formula; case; theory; remark; result
N on O's site near the interface of SiO2 on Si(001); 0.5 Å into the amorphous SiO2 from interface 2, at a site bonded to 2 Si; HSE06 hybrid DFT; "one site in one model; this method missed its lab check"; "0/-1 CTL with respect to the VBM of Si 0.11 eV; trap level depth E_c − E_t for the 0/-1 transition, relative to E_c of silicon 1.02 eV; E(0/-1) − E_V, with E_V of amorphous SiO₂ 3.96 eV; conduction band minimum of amorphous SiO₂ minus the (0/-1) charge transition level 3.51 eV"
interstitial H near the HfO₂/Si(001) interface; 0.7 Å into the amorphous HfO2 from interface 1, the upper (001) face of Si against HfO2, bonded to 1 O at charge +1, bonded to 1 Hf + 1 Si at charge -1; r2SCAN meta-GGA; "one site in one model; one charge is only metastable; its rebonding leaves an atom further out short of a bond; the same calculation in HSE06 missed its lab check"; 0/-1 CTL with respect to the VBM of Si -0.11 eV
an O vacancy with added OH near the interface of Si4O5N2 on Si(001); 0.3 Å into the amorphous Si4O5N2 from interface 1; r2SCAN meta-GGA; "one site in one model; a lower structure may be missing; its depth differs with its charge; the same calculation in HSE06 missed its lab check"; 0/-1 CTL with respect to the VBM of Si 0.67 eV
interstitial H near the interfaces of the HfO₂/SiO₂ stack on Si(110); 0.1 Å into the Si from interface 1, the upper (110) face of Si against SiO2, bonded to 1 O at charge +1, bonded to 1 Si at charge -1; HISS; "one site in one model; a metastable level in HSE06; its rebonding leaves an atom further out short of a bond; the same calculation in HSE06 missed its lab check"; 0/-1 CTL with respect to the VBM of Si 1.23 eV
O vacancy near the interface of ZrO₂ on SiO₂ on Si(001); 0.8 Å into the amorphous SiO2 from interface 3, the second interface of SiO2 with ZrO2, at a site bonded to 1 Si + 2 Zr; TASK; "one site in one model; one charge is only metastable; a nearby site is lower; a lower state of another sort isn't counted; the same calculation in HSE06 missed its lab check"; 0/-1 CTL with respect to the VBM of Si 1.05 eV
interstitial H near the Si₃N₄/Si(111) interface; 0.6 Å into the amorphous Si3N4 from interface 1, bonded to 1 N at charge +1, bonded to 1 Si at charge -1; HISS; "one site in one model; a metastable level in HSE06; its rebonding leaves an atom further out short of a bond; the same calculation in HSE06 missed its lab check"; 0/-1 CTL with respect to the VBM of Si 0.42 eV
a Si vacancy near the interface of Al2O3 on Si(001); 4.6 Å into the Si from interface 2, the lower (001) face of Si against Al2O3, at a site bonded to 4 Si; r2SCAN meta-GGA; "one site in one model; a nearby site is lower; a lower state of another sort isn't counted; not converged with the cell's size; the same calculation in HSE06 missed its lab check"; -1/-2 CTL with respect to the VBM of Si 0.55 eV
Si vacancy near the interface in a Hf₀.₅Zr₀.₅O₂/SiO₂/Si(001) stack; 7.2 Å into the Si from interface 1, the upper (001) face of Si against SiO2, at a site bonded to 4 Si; HISS; "one site in one model; one charge is only metastable; a nearby site is lower; a lower state of another sort isn't counted; the same calculation in HSE06 missed its lab check"; +2/+1 CTL with respect to the VBM of Si -0.02 eV